Calculations on orthorhombic MoSi<sub>8</sub>W<sub>3</sub> (space group Cmmm) with PBE yield a bulk modulus of 215 GPa.
Calculations on orthorhombic Al<sub>4</sub>Y (space group Imma) with PET-OMat-S (machine-learned potential) yield a bulk modulus of 74 GPa.
With PBE, we obtain for rhombohedral Al<sub>2</sub>NP (space group R3m) a bulk modulus of 111 GPa.
With PET-OMat-S (machine-learned potential), we obtain for tetragonal CaIn<sub>2</sub>La (space group I4/mmm) a bulk modulus of 41 GPa.
Calculations on orthorhombic Au<sub>3</sub>HfIn<sub>3</sub>Zr (space group Fmm2) with PET-MAD-S 1.6 (machine-learned potential) yield a bulk modulus of 104 GPa.
Calculations on monoclinic Cd<sub>4</sub>HgSe<sub>8</sub>Zn<sub>3</sub> (space group Cm) with PET-MAD-S 1.6 (machine-learned potential) yield a bulk modulus of 52 GPa.
With PET-MAD-S 1.6 (machine-learned potential), we obtain for orthorhombic AlMo<sub>3</sub> (space group Immm) a bulk modulus of 198 GPa.
With MACE-MPA-0 (machine-learned potential), we obtain for AgCu2Al3O6 (space group C2/m) a bulk modulus of 160 GPa.
Calculations on orthorhombic MoSi<sub>6</sub>W<sub>2</sub> (space group C222) with MACE-MPA-0+D3(BJ) (machine-learned potential) yield a bulk modulus of 323 GPa.
With PBEsol, we obtain for rhombohedral KO<sub>3</sub>RbSn<sub>2</sub> (space group R-3m) a bulk modulus of 28 GPa.
Calculations on monoclinic Hf<sub>2</sub>S<sub>3</sub>Se (space group Cm) with PET-OMAD-S+D3(BJ) (machine-learned potential) yield a bulk modulus of 46 GPa.
Calculations on Pb2HfZrO6 (space group R3m) with PBE yield a bulk modulus of 124 GPa.